Computed values

compound & symmetry & case & functional & remark & result \\
\hline
NbO2 & C2/m & -4.5% uniaxial strain along [001] & r²SCAN & doubtful: the average over energy may be far from the value at the Fermi level itself, and can even change the other way & density of states within about 0.4 eV of the Fermi level 0.299 states/eV per atom \\
NiCu & Fdd2 & - & PBEsol & doubtful & density of states within about 0.4 eV of the Fermi level 0.992 states/eV per atom; spin polarisation near the Fermi level -22.09 % \\